DFT results

[PBEsol] RuCuAl4 in C2/m: E_form = -0.36 eV/atom
[PBEsol] TaRu2Al5 in I4/mmm: E_form = -0.40 eV/atom